Crystal & Space group & Case & Method & Remark & Result \\
\hline
MoO(PO4) & Cc & - & r2SCAN+U, with faces that a learned potential relaxed and DFT didn't & - & E$_{form}$ of a 5 nm particle from MLFF-relaxed slabs not re-relaxed in DFT -2.124 eV per atom \\
NaLa20Ag3S32 & I-4 & (100) surface & r2SCAN & - & specific surface energy 0.9 J/m^2 \\
La-Ag-In compound La$_2$AgIn$_8$ & #123 & sulfur interstitial defect & r2SCAN & - & M$_{tot}$(host cell + one S atom) − M$_{tot}$(host cell) 0.00 μB \\
LaAsSe & #62 & - & r2SCAN & - & magnetic moment 0.0 Bohr magnetons per atom \\
Si2BP & I-42d & - & r2SCAN & - & ε$_{static}$ (point-charge screening) 11.8 \\
RbCaVO$_4$ (rubidium calcium vanadium oxide) & #11 & - & r2SCAN & - & ρ 3.26 g/cm³; decomposition energy ΔE$_d$ (compound minus competing phases) 12 meV atom⁻¹; cohesive energy (E$_{coh}$) 5.49 eV per atom \\
CoSrOS & #186 & - & r2SCAN+rVV10 & - & magnetic moment 0.0 Bohr magnetons per atom \\
Ca5CePd6 & Amm2 & - & r2SCAN & the magnetic order is undecided & magnetic moment 0.1 Bohr magnetons per atom \\
Rh$_8$CrK$_7$Rb$_{16}$Cl$_{48}$ & #1 & - & r2SCAN & - & atomic volume 32 Å^3/atom \\
Ti2Te & Pnma & - & PBEsol & - & magnetic moment 0.0 Bohr magnetons per atom \\
LaMn$_2$Si$_2$ (lanthanum manganese silicide) & #139 & (001) surface plane & BEEF-vdW, on RPBE's structures & - & E$_{ads}$(O) from BEEF-vdW -2.02 eV; E$_{ads}$(N) from BEEF-vdW -1.53 eV; BEEF-vdW adsorption energy difference (N minus O) 0.49 eV \\
Ba$_2$VO$_4$ (barium vanadium oxide) & #139 & - & r2SCAN+U & - & atomic volume 15 Å^3/atom \\
Co2Sn13 & P-1 & (100) surface, no spin & r2SCAN & - & specific surface energy 0.5 J/m^2 \\
SmFe4Co & P-6m2 & - & r2SCAN & - & ρ 7.99 g/cm³; decomposition energy ΔE$_d$ (compound minus competing phases) 69 meV atom⁻¹; DOS at the Fermi level 0.59 per eV per atom \\
Ag$_2$ZnIn$_2$S$_5$ (silver zinc indium sulfide) & #8 & (71-2) surface plane & r2SCAN & - & specific surface energy 0.5 J/m^2 \\
Sr3SiO5 & P4/ncc & - & an optimally tuned hybrid (PBE-based, with a spin-orbit correction) & - & calculated E$_g$,dir − E$_g$,fund (OT hybrid functional) 0.03 eV \\